Calculated properties

Measurements on TiO2 (rutile, P42/mnm) find a mean surface energy of 2.2 J/m² (calorimetry).
Task: estimate the r²SCAN result for a (100)-oriented surface of orthorhombic titanium dioxide [Pbcn].
Answer: surface energy γ 0.97 J/m2

Task: estimate the r2SCAN+rVV10 result for the (010) surface of Cd5P2I4 [C222] (remark: may be polar).
Answer: surface energy γ 0.58 J/m2

Q: What does r²SCAN give for a (031)-oriented surface of orthorhombic TiIr3O8 [Immm]?
A: The surface energy γ is 1.84 J/m2.

Q: What does GGA-PBEsol give for a (001)-oriented surface of orthorhombic V3SiB4 [Pmmm]?
A: The surface energy γ is 1.81 J/m2.

Task: estimate the r²SCAN result for a (11-20)-oriented surface of rhombohedral BeAlAsTe [R3m].
Answer: surface energy γ 0.66 J/m2

Q: What does GGA-PBEsol give for a (001)-oriented surface of tetragonal Zr2OsPtSb2 [P-4m2] (remark: may be polar)?
A: The surface energy γ is 1.81 J/m2.

Q: What does GGA-PBEsol give for a (111)-oriented surface of cubic Sc3O4 [Fd-3m] (remark: perhaps lowered by a distortion)?
A: The surface energy γ is 1.13 J/m2.

Task: estimate the r²SCAN result for a (10-13)-oriented surface of hexagonal ordered Ba0.5Ca0.5Au2 [P6/mmm].
Answer: surface energy γ 0.68 J/m2

Task: estimate the r²SCAN result for a (10-11)-oriented surface of skutterudite Co2Sn3Se3 (nonmagnetic calculation).
Answer: surface energy γ 0.83 J/m2

Task: estimate the r2SCAN+rVV10 result for a (112)-oriented surface of tetragonal Ge5AsTe4 [I4/mmm].
Answer: surface energy γ 0.36 J/m2

Task: estimate the r²SCAN result for a (01-15)-oriented surface of rhombohedral Ca2Ir3In [R-3m].
Answer: surface energy γ 1.26 J/m2

Task: estimate the r²SCAN result for a (010)-oriented surface of monoclinic BaSrW2O2N4 [Pc].
Answer: surface energy γ 1.20 J/m2

Q: What does r²SCAN give for a (21-32)-oriented surface of hexagonal sodium peroxide [P-62m] (remark: may be polar)?
A: The surface energy γ is 0.79 J/m2.

Task: estimate the r²SCAN result for the (118) surface of Sr2Pt7AlAs3 [I-4m2].
Answer: surface energy γ 1.02 J/m2

Q: What does r²SCAN give for a (010)-oriented surface of orthorhombic MgB2C2 [Pnnm]?
A: The surface energy γ is 1.51 J/m2.

Q: What does r²SCAN give for the (20-21) surface of Zr2BeB3 [P6/mmm]?
A: The surface energy γ is 2.77 J/m2.

Q: What does r²SCAN give for a (100)-oriented surface of cubic In3O4 [Fd-3m]?
A: The surface energy γ is 0.52 J/m2.

Q: What does r²SCAN give for a (001)-oriented surface of orthorhombic Lu5TiPt6 [Amm2]?
A: The surface energy γ is 1.27 J/m2.

Task: estimate the r²SCAN result for the (100) surface of ZrB12 [Fm-3m].
Answer: surface energy γ 2.64 J/m2

Q: What does r²SCAN give for the (01-12) surface of Ti3ON [R-3]?
A: The surface energy γ is 2.10 J/m2.

Task: estimate the r²SCAN result for a (10-12)-oriented surface of hexagonal Ta2MoC3 [P6_3/mmc].
Answer: surface energy γ 2.48 J/m2

Task: estimate the r2SCAN+rVV10 result for a (100)-oriented surface of tetragonal RbIn5Te8 [I-4m2].
Answer: surface energy γ 0.36 J/m2

Task: estimate the r²SCAN result for a (111)-oriented surface of cubic FeBe2Si [F-43m] (remark: perhaps lowered by a distortion).
Answer: surface energy γ 1.35 J/m2

Q: What does GGA-PBEsol give for a (01-18)-oriented surface of rhombohedral Y4SiSe3 [R-3m]?
A: The surface energy γ is 0.67 J/m2.

Q: What does r²SCAN give for a (221)-oriented surface of cubic ScPb3 [Pm-3m]?
A: The surface energy γ is 0.30 J/m2.

Task: estimate the r²SCAN result for a (102)-oriented surface of orthorhombic Rb3Te [Pnma].
Answer: surface energy γ 0.12 J/m2

Task: estimate the r2SCAN+rVV10 result for the (0001) surface of Na2Ca2N [P-3m1].
Answer: surface energy γ 0.59 J/m2

Q: What does r²SCAN give for a (01-12)-oriented surface of trigonal SiBCP [P3m1] (remark: may be polar)?
A: The surface energy γ is 2.37 J/m2.

Q: What does r2SCAN+rVV10 give for a (001)-oriented surface of tetragonal LiAgHg2CdTe4 [P-42m]?
A: The surface energy γ is 0.32 J/m2.

Task: estimate the r2SCAN+rVV10 result for the (001) surface of CsYCd2Te4 [C2/m].
Answer: surface energy γ 0.20 J/m2

Task: estimate the r2SCAN+rVV10 result for a (0001)-oriented surface of rhombohedral Na5Ca2LaN2 [R-3m].
Answer: surface energy γ 0.27 J/m2

Q: What does r2SCAN+rVV10 give for a (001)-oriented surface of tetragonal Y15Bi4Mg5AsSe15 [P4/mmm]?
A: The surface energy γ is 0.46 J/m2.